Calculated properties

Crystal; Space group; Method; Result
LiAg3F4; Pmn2_1; HSE06; "calculated direct gap E_g^dir 2.35 eV; calculated band gap including spin-orbit coupling 2.24 eV"
EuYCuSeS2; Cmcm; r²SCAN; calculated direct gap E_g^dir 0.19 eV
Rb2MgVF6; Fm-3m; HSE06; calculated direct gap E_g^dir 4.48 eV
YBiO4; C2/c; HSE06; "calculated direct gap E_g^dir 2.33 eV; calculated band gap including spin-orbit coupling 2.28 eV; calculated SOC-corrected minimum direct gap 2.37 eV"
Cs2Ca2NpO6; C2/m; r2SCAN+U; "calculated direct gap E_g^dir 3.02 eV; calculated band gap including spin-orbit coupling 2.72 eV"
Cd2Fe3O8; C2; r2SCAN+U; calculated direct gap E_g^dir 0.51 eV
K3NpO2F5; I4_1/a; HSE06; calculated direct gap E_g^dir 3.99 eV
Cs3SbSe4; Pnma; HSE06; "calculated direct gap E_g^dir 2.55 eV; calculated band gap including spin-orbit coupling 2.52 eV; calculated SOC-corrected minimum direct gap 2.52 eV"